Calculations on C₄H₈CuO₆ (P1̄, triclinic) with r2SCAN+rVV10 yield an elastic constant C45 of -0.7 GPa, an elastic constant C46 of 0.5 GPa and an elastic constant C56 of 1.1 GPa.
Calculations on Y2CoNi3Si4 (P-4m2) with DFT-r2SCAN yield an elastic constant C11 of 263 GPa, an elastic constant C12 of 59.6 GPa, an elastic constant C13 of 112 GPa, an elastic constant C33 of 235 GPa, an elastic constant C44 of 99.4 GPa and an elastic constant C66 of 65.4 GPa.